tetragonal Ru$_4$Zn$_2$SnGe (P4/mmm, #123) by r²SCAN -> volume 14.1 Å^3/atom